First-principles data

Within DFT (r2SCAN), the (110) tetragonal Gd2AgZn surface in P4/mmm, no. 123 (10.1 Å film) is found to have a DOS within ~0.2 eV of E_F of 0.945 states/eV per atom, a near-E_F spin polarization of 24.56 % and a largest local spin magnetic moment μ_spin of 7.431 Bohr magnetons.